With OFR2, we obtain for In_{Au} (site 2 of 3) in Au4Ba2Ga3Sn (C222, orthorhombic) (1 in 12) a density of states within about 0.4 eV of the Fermi level of 0.484 states/eV per atom.